Computed values

CaAs in P-62m
functional: PBE
density ρ: 3.58 g/cm^3
E_hull (compound itself excluded from the hull): -38 meV per atom
E_coh per atom: 3.53 eV atom⁻¹
N(EF): 0.09 per eV per atom